Calculated properties

Task: estimate the PBE result for the (11-20) surface of GaAlPSb (space group R3m) (4.2 Å film).
Answer: IP 5.39 eV

Q: What does r2SCAN give for the (110) surface of ScGaAl2N4 (space group P4mm) (4.3 Å film)?
A: The IP is 4.32 eV.

Q: What does LDA give for a sheet of MnBiSbTe4 (space group R3m) (1 layer)?
A: The IP is 4.61 eV.

Task: estimate the PBE+D3(BJ) result for a (001) slab of rocksalt CaO (9.6 Å thick film).
Answer: IP 3.61 eV

Task: estimate the PBEsol result for a (10-10) surface slab of Al₅GaN₆ (~9 Å thick ({11-20} of the parent hexagonal lattice), outermost Al replaced by B).
Answer: IP 6.25 eV

Task: estimate the PBE result for a (110) slab of Hf₂IMgN₃ (space group P4/mmm, No. 123) (4.5 Å thick film).
Answer: IP 4.84 eV

Q: What does r²SCAN0 give for a (110) slab of chalcopyrite AlCuSe₂ (10.0 Å thick film)?
A: The IP is 6.71 eV.

Task: estimate the PBE result for a (100) slab of GeHfO₄ (space group Cmmm, No. 65) (13.1 Å thick film).
Answer: IP 7.89 eV

Q: What does PBE give for a (11-20) slab of ordered Mg₀.₅Zn₀.₅O (space group P3m1, No. 156) (8.2 Å thick film)?
A: The IP is 5.45 eV.

Task: estimate the HSE06 result for a (11-20) slab of Be₃S₂Se₂Zn (space group R3m, No. 160) (5.4 Å thick film).
Answer: IP 6.69 eV

Task: estimate the HSE06@PBE result for the (110) surface of zinc-blende AlP (space group F-43m) (11.7 Å film).
Answer: IP 6.20 eV

Q: What does PBEsol give for a sheet of HfZrS4 (space group P2/m) (3 layers)?
A: The IP is 6.33 eV.